We ran HSE06 hybrid DFT on the tetragonal Ca2Ir2In(100) surface (P4/mbm, tetragonal) (slab thickness = 6.9 Å) and found that its density of states N(E) averaged over approximately EF ± 0.2 eV is 0.454 states/eV per atom.
We ran HSE06+D3 on a nanosheet of rhombohedral Sc2CF2 (R-3m, rhombohedral) (3-layer stack) and found that its cleaving energy is 0.27 J/m^2.
We ran DFT (PBEsol) on monoclinic BaScCuTe3 (P21/m, monoclinic) and found that its V/N is 29.3 Å^3/atom.
When a neutral Si monovacancy in antifluorite Mg2Si (48-atom supercell) is calculated with WC, the net spin magnetic moment per cell is 0.000 Bohr magnetons and the maximum local spin moment is 0.000 Bohr magnetons.